Calculated properties

Task: estimate the r²SCAN+rVV10//rev-vdW-DF2 result for the reaction SiHF3* → SiF3* + H* on Rh(100) (remark: not checked against measurements).
Answer: Δ$_r$E for separately adsorbed species -1.64 eV

Q: What does r²SCAN give for a Ga vacancy near the interface of an Al$_2$O$_3$ layer on an In$_{0.5}$Ga$_{0.5}$As(110) substrate (1.0 Å into the In0.5Ga0.5As from interface 1, the upper (110) face of In0.5Ga0.5As against Al2O3, at a site bonded to 3 As + 1 O, Fermi level at the VBM of In0.5Ga0.5As, against α-Ga) (remark: one site in one model; includes a wider rearrangement of the stack; not checked against measurements)?
A: The formation energy (q = 0) is 2.24 eV and the formation energy (q = -3) is 3.35 eV.

Q: What does harmonic transition-state theory on RPBE//rev-vdW-DF2 give for the reaction SiH3CH3* → SiH2CH3* + H* on Si-terminated CoSi2(111) precovered with 2.7 Me-amd per nm² (1.49 nm² cell, Me-amd: N,N'-dimethylacetamidinate) (remark: an adsorbed state may be short-lived; the layer rearranges into a lower form than its reference; the layer has a lower arrangement that the search missed; counts from the reactant's rearranged layer; the top may be too high, as its layer is in a higher form than the reactant's)?
A: The log10 of the backward rate constant in site⁻¹ s⁻¹ at 300 °C and unit coverages is -3.9.

Q: What does r²SCAN give for an O atom (bonded to 1 Ga and 2 Zn at 1.85 to 1.97 Å) (the higher in coupling of 2 such) in amorphous In-Ga-Zn-O (In:Ga:Zn = 1:3:6) (sample 6, generated by quenching, no defect introduced) (remark: such values missed their lab check; a learned potential made the glass)?
A: The ¹⁷O quadrupolar coupling constant C_Q is 4.37 MHz and the EFG asymmetry parameter η is 0.20.

Q: What does r²SCAN give for an O atom (bonded to 2 In and 1 Ga; 3.31 Å from the defect) at interstitial H (charge +1; as a hydroxyl; nearest metals In at 2.6 Å, Zn at 2.7 Å, In at 2.8 Å, Zn at 2.9 Å and In at 3.0 Å) in amorphous In-Ga-Zn-O (In:Ga:Zn = 1:2:1) (remark: such values missed their lab check; a learned potential made the glass)?
A: The ¹⁷O quadrupolar coupling constant C_Q is 5.48 MHz and the EFG asymmetry parameter η is 0.59.

Q: What does r²SCAN give for Ti migration by the vacancy mechanism in AuAl2 (space group Fm-3m) (on Al's site, paired with a vacancy of Al) (remark: not checked against measurements; activation energies built on it missed their lab check)?
A: The migration energy for three-dimensional diffusion is 1.17 eV and the maximum saddle-point energy of the dopant-moving jumps, with the lowest dopant–vacancy pair as zero is 1.00 eV.

Task: estimate the r²SCAN-D4//ωB97X-D3(BJ) result for the precursor complex in the gas-phase ligand metathesis of Hf(CH$_3$)Cl$_3$ with Al(CH$_3$)$_3$ giving Hf(CH$_3$)$_2$Cl$_2$ and Al(CH$_3$)$_2$Cl (singlet state) (remark: not checked against measurements).
Answer: ΔH(298 K) relative to separated reactants -78.5 kJ mol⁻¹

Q: What does LAK on r²SCAN geometries give for a Zn atom (neighbours O at 1.93, 2.00 and 2.11 Å; H at 1.59 Å; nearest metal Zn at 2.68 Å; 1.59 Å from the defect) at interstitial H (charge -1; as H on metal; nearest metals Zn at 1.6 Å, Zn at 1.9 Å, In at 2.2 Å, Zn at 3.0 Å and In at 3.4 Å) in In-Zn-O in the amorphous phase (In:Zn at. ratio 1:2) (remark: such values missed their lab check; a learned potential made the glass; usually not the lowest form at this charge; the sign means little, as η is near 1)?
A: The ⁶⁷Zn quadrupole coupling constant (C_Q) is 25.2 MHz and the EFG asymmetry parameter η is 0.94.

Q: What does r²SCAN on r²SCAN+rVV10 geometries give for one Ne atom in amorphous MgAl2O4 (at one cell's bottleneck, in a ring of 2 Al, 2 Mg and 4 O atoms, centred 1.2 Å from the nearest atom of the undisturbed glass, closest contact Ne to Mg 1.93 Å) (remark: not checked against measurements; a learned potential made the glass; bonds of the glass change)?
A: The percolation barrier for permeation through the glass, measured from the free gas is 2.53 eV and the bottleneck energy of the easiest diffusion path through the glass, relative to the most stable site is 2.13 eV.

Task: estimate the r²SCAN-D4/SMD//B3LYP-D4 result for the aqueous cleavage of the Si-O bond of Si(OH)2F-OSi(OH)3 (a cluster model of SiO2) by HF (6 further explicit waters, etchant at 1 mol/L, associative path) (remark: this method missed its lab check).
Answer: free energy of the pre-reaction complex with respect to the isolated reactants at 25 °C -2.4 kJ mol⁻¹, Gibbs energy of activation Δ‡G for TS1 measured from the isolated reactants (formation of the Si-F bond, 25 °C) 21.4 kJ mol⁻¹, free-energy difference at 25 °C (first intermediate, an adduct, minus separated reactants) -1.7 kJ mol⁻¹, ΔG(separated reactants → TS2) at 25 °C (H transfer) 21.2 kJ mol⁻¹, G(INT2, adduct) − G(separated reactants) at 25 °C 23.8 kJ mol⁻¹ and ΔG‡ for Si-O bond cleavage via TS3 measured from the separated reactants at 25 °C 26.8 kJ mol⁻¹

Q: What does r²SCAN on PBEsol geometries give for Ni$_{30}$Al$_{45}$O$_{25}$ (amorphous) (liquid-quenched) (remark: its elements have begun to separate, so it may depend on the cell's size; a learned potential made the glass)?
A: The Fermi-level density of states is 0.28 states/(eV atom).

Task: estimate the HSE result for N on O's site next to Zn on Al's site in alpha-Al2O3 (space group R-3c) (charge +1, spin 1/2, about C1 symmetry, nucleus: Al with 5 O at 1.86 to 1.96 Å and 1 N at 2.03 Å, 2.03 Å from the atom with the most spin) (remark: this charge is never the stable one).
Answer: ²⁷Al quadrupolar coupling constant 3.51 MHz, EFG asymmetry parameter η 0.55, Voronoi atomic spin population ρ -0.004 electrons, site-projected net spin of s character (PAW sphere) -0.002 electrons and PAW-sphere p spin population of the atom -0.003 electrons

Task: estimate the optB88-vdW//rev-vdW-DF2 result for the reaction (CH3)2NNH2* → N(CH3)2* + NH2* on Ru(0001) precovered with 2.0 CH2CHCHCH2 per nm² (1.02 nm² cell) (remark: the same calculation in rev-vdW-DF2 missed its lab check on clean surfaces' barriers).
Answer: activation energy from the adsorbed reactant 0.23 eV and difference in gas-referenced transition-state energy between the covered and clean surfaces (covered − clean) 0.43 eV

Task: estimate the r²SCAN molecular dynamics result for the recoil ejection of ZrBr3 from the surface of monoclinic ZrO$_2$($\bar{1}$11), initially bare, with O replaced by 2 Br at 6.8 per nm² (single-trajectory MD, 2.348 eV recoil of the whole ZrBr$_3$ group along the outward surface normal, 3 Zr-Br bonds to the surface, Zr 2.12 Å below the highest atom, 1.33 nm² cell, 0 K, departing fragment including ligands taken along by the kicked atoms and excluding any that broke off) (remark: may be off, as the trajectory didn't conserve energy well).
Answer: F$_{restore}$ on the departing fragment, t = 545.03 fs -0.06 eV/Å and F$_{restore}$ on the departing fragment, t = 701.02 fs 0.07 eV/Å

Task: estimate the ωB97M-V//r²SCAN+rVV10 result for the reaction Al* + en(g) → Al(en)* (en = ethylenediamine) at the added Al atom (originally bonded to 5 F) on α-AlF$_3$(01$\bar{1}$2) with a single AlF$_3$ ad-unit (cell area 1.92 nm²) (remark: not checked against measurements).
Answer: reaction energy of the ligand's uptake -2.96 eV

Task: estimate the HSE06-D3(BJ)//r²SCAN+rVV10 result for the etch step (*Ge)GeH(OH)2 + HF(g) + H2O(g) → *GeH + GeHF(OH)2(g) + H2O(g) (HF breaking the last Ge-Ge back bond, with H2O as the proton's relay) on Ge(111) with a monolayer of H (one on each outermost Ge atom) (in-plane cell area of 1.25 nm²) (remark: r2SCAN+rVV10 missed its lab check on barriers).
Answer: E(TS) − E(adsorbed reactants) 1.80 eV, relative TS energy (separated reactants = 0) 0.69 eV, E(TS) − E(adsorbed products) 1.16 eV and overall activation energy (maximum energy rise from any state to any later state, desorption included) 1.80 eV

Q: What does r²SCAN-D4/SMD//B3LYP-D4 give for wet-etch cleavage of the Ge–O bond of Ge(GeH$_3$)$_2$(OH)–OGeH$_3$ (Ge native-oxide cluster model) by HF$_2$⁻(aq) (3 added explicit waters, c(etchant) = 1 mol/L, along the associative path) (remark: this method missed its lab check; no saddle was found, so a constrained structure stands in for it; in ωB97M-V/SMD it lies below a neighboring minimum, so is no barrier from that side)?
A: The G(TS2) − G(separated reactants) for the Ge–O bond-breaking step at 25 °C is 29.3 kJ mol⁻¹.

Q: What does optB86b-vdW on r²SCAN geometries give for interstitial Sb ($\mathrm{Sb_{i}}$) diffusion in vanadium aluminum carbide (space group P6$_3$/mmc, #194) (remark: not checked against measurements)?
A: The migration barrier within the (001) plane is 1.52 eV, the E$_m$ (3D), upper bound is 7.43 eV, the dissolution energy of Sb at the rate-limiting saddle point (reference: bulk antimony) is 5.62 eV, the relative energy of the true interstitial configuration, referenced to the most stable configuration with the atom on a host site is 1.49 eV and the interstitial migration energy E$_m$ along a path that never takes a substitutional site is 5.36 eV.

Task: estimate the GGA-PBEsol result for the band of the rock of SH2 bonded to Zn (mixed with the wag of SH2 bonded to Zn; the higher in wavenumber of 2 such; one mode per cell) at the reacting site after the step S-H* + HfCl4 → S-HfCl3* + HCl on H$_2$S/zb-ZnS(110) (one molecule per top-layer Zn, 1/3 dissociated into SH and H) (simulation cell of 1.2 nm²) (remark: the product may have lower forms).
Answer: harmonic wavenumber 678 cm⁻¹

Task: estimate the r²SCAN result for an O atom (bonded to 3 Ga; to 4 Ga without the defect; 3.03 Å from the defect) at an O vacancy holding one H (charge -1; as H on metal; the missing O was bonded to 3 Ga; nearest metals Ga at 1.9 Å, Ga at 2.0 Å, Ga at 2.5 Å, Ga at 2.9 Å and Zn at 3.0 Å) in Ga-Zn-O in the amorphous phase (Ga:Zn at. ratio 5:1) (remark: not checked against measurements; a learned potential made the glass; metals trap two of the electrons; includes a lasting rearrangement of the glass; without the cell's charged background, about 0.2 eV higher per unit of positive charge; with the core hole its sign may differ).
Answer: O 1s binding energy shift in the initial-state approximation, relative to the O mean in the pristine film -0.44 eV and initial-state contribution to the O 1s binding energy shift, referenced to the same atom with no defect present -0.77 eV

Q: What does RPBE on rescaled rev-vdW-DF2 geometries give for outward diffusion of O at the Sc-terminated ScSi(010) surface (axes c < a < b, 1.7 O atoms/nm², from its most stable site 2.15 to 4.3 Å deep to that up to 2.15 Å deep) (remark: not checked against measurements; run without spin, though it may be magnetic)?
A: The zero-point-exclusive overall barrier height is 1.04 eV.

Task: estimate the PBEsol on HSE06 geometries result for O-site S adjacent to Hf-site Ca in monoclinic hafnium oxide (charge +1, spin 1/2, on the O site with 3 Hf at a mean 2.08 Å, about C1 symmetry, nucleus: O with 3 Hf at 2.04 to 2.13 Å, 2.62 Å from the atom with the most spin) (remark: this charge is never the stable one).
Answer: isotropic ¹⁷O HFCC -8.60 MHz, anisotropic ¹⁷O hyperfine coupling constant b (A∥ = a + 2b) -6.22 MHz, eQV_zz/h at the ¹⁷O nucleus 0.77 MHz and Voronoi atomic spin population ρ 0.042 electrons

Task: estimate the LAK on r²SCAN geometries result for a Ga atom (bonded to 4 O; 3.00 Å from the defect) at an O vacancy with one H 3.8 Å away (charge -1; as H on metal; the missing O was bonded to 2 Ga and 1 Zn; the metals nearest to the vacant site are Zn at 1.7 Å, Ga at 1.8 Å, Zn at 2.1 Å, Zn at 2.4 Å and Zn at 2.8 Å) in Ga-Zn-O in the amorphous phase (Ga:Zn at. ratio 1:2) (remark: such values missed their lab check; a learned potential made the glass; metals trap two of the electrons, and in HSE06 such forms are almost never as stable as charge +1).
Answer: ⁷¹Ga quadrupolar coupling constant C_Q 28.1 MHz

Task: estimate the r²SCAN molecular dynamics result for the recoil ejection of I from the surface of H-capped Si(111) (one H per first-layer Si) functionalized with 0.9 I per nm² by displacement of H (outermost I coordinated to 1 Si of the surface, one run after a 4.247 eV kick straight out along the normal, lateral cell area 1.15 nm², 0 K).
Answer: I height change z(20.59 fs) − z(0) 0.51 Å, I height change z(44.79 fs) − z(0) 1.03 Å, I height change z(73.39 fs) − z(0) 1.53 Å, I height change z(108.59 fs) − z(0) 2.01 Å and I height change z(156.99 fs) − z(0) 2.51 Å